Within r²SCAN+rVV10, Ba2MgSb2 (Ibam) (at 300 K) is found to have a frequency ω at which the normalized cumulative κ<sub>L</sub> of 100 nm grains reaches 50% of 44 cm-1 and a frequency ω at which the normalized cumulative κ<sub>L</sub> of 100 nm grains reaches 90% of 93 cm-1.
LaHO (P4/nmm, No. 129) (at 300 K) was studied in r²SCAN, where its frequency ω at which the normalized cumulative κ<sub>L</sub> of 100 nm grains reaches 50% equals 73 cm-1 and its frequency ω at which the normalized cumulative κ<sub>L</sub> of 100 nm grains reaches 90% equals 137 cm-1.
Within r²SCAN, Y2RuO6 (P21/c) (at 600 K) is found to have a frequency ω at which the normalized cumulative κ<sub>L</sub> of 100 nm grains reaches 50% of 59 cm-1 and a frequency ω at which the normalized cumulative κ<sub>L</sub> of 100 nm grains reaches 90% of 300 cm-1.
Within r²SCAN, LaZnSbO (P4/nmm, No. 129) (at 300 K) is found to have a frequency ω at which the normalized cumulative κ<sub>L</sub> of 100 nm grains reaches 50% of 64 cm-1 and a frequency ω at which the normalized cumulative κ<sub>L</sub> of 100 nm grains reaches 90% of 321 cm-1.
BiScSe<sub>3</sub> (R3m, No. 160) (at 600 K) was studied in r²SCAN+rVV10, where its frequency ω at which the normalized cumulative κ<sub>L</sub> of 100 nm grains reaches 50% equals 42 cm-1 and its frequency ω at which the normalized cumulative κ<sub>L</sub> of 100 nm grains reaches 90% equals 100 cm-1.
Si<sub>2</sub>Se (Cmcm, No. 63) (at 600 K) was studied in r²SCAN+rVV10, where its frequency ω at which the normalized cumulative κ<sub>L</sub> of 100 nm grains reaches 50% equals 108 cm-1 and its frequency ω at which the normalized cumulative κ<sub>L</sub> of 100 nm grains reaches 90% equals 235 cm-1.
CuMnSnS<sub>4</sub> (Imma, No. 74) (at 300 K) was studied in r²SCAN, where its frequency ω at which the normalized cumulative κ<sub>L</sub> of 100 nm grains reaches 50% equals 55 cm-1 and its frequency ω at which the normalized cumulative κ<sub>L</sub> of 100 nm grains reaches 90% equals 152 cm-1.
MgCrV(PO<sub>4</sub>)<sub>2</sub>F<sub>2</sub> (P-1, No. 2) (at 600 K) was studied in r²SCAN+U, where its frequency ω at which the normalized cumulative κ<sub>L</sub> of 100 nm grains reaches 50% equals 118 cm-1 and its frequency ω at which the normalized cumulative κ<sub>L</sub> of 100 nm grains reaches 90% equals 383 cm-1.
GaAl<sub>2</sub>As<sub>3</sub> (Cc, No. 9) (at 300 K) was studied in r²SCAN, where its frequency ω at which the normalized cumulative κ<sub>L</sub> of 100 nm grains reaches 50% equals 83 cm-1 and its frequency ω at which the normalized cumulative κ<sub>L</sub> of 100 nm grains reaches 90% equals 168 cm-1.
Li<sub>4</sub>Ga<sub>3</sub>Si<sub>3</sub>O<sub>12</sub>Br (P-43n, No. 218) (at 600 K) was studied in r²SCAN, where its frequency ω at which the normalized cumulative κ<sub>L</sub> of 100 nm grains reaches 50% equals 55 cm-1 and its frequency ω at which the normalized cumulative κ<sub>L</sub> of 100 nm grains reaches 90% equals 123 cm-1.
VO(SeO3) (P21/c) (at 300 K) was studied in r²SCAN+U, where its frequency ω at which the normalized cumulative κ<sub>L</sub> of 100 nm grains reaches 50% equals 82 cm-1 and its frequency ω at which the normalized cumulative κ<sub>L</sub> of 100 nm grains reaches 90% equals 449 cm-1.
Within r²SCAN, TiRuRhGa (F-43m, No. 216) (at 300 K) is found to have a frequency ω at which the normalized cumulative κ<sub>L</sub> of 100 nm grains reaches 50% of 138 cm-1 and a frequency ω at which the normalized cumulative κ<sub>L</sub> of 100 nm grains reaches 90% of 213 cm-1.